InGaZnO4 (amorphous), Ga atom (bonded to 4 O at 1.85 to 1.94 Å), quenched, defect-free, sample ID 1 / HSE06 on r2SCAN geometries (remark: such values missed their lab check; a learned potential made the glass) / quadrupole coupling C_Q of ⁷¹Ga: 23.5 MHz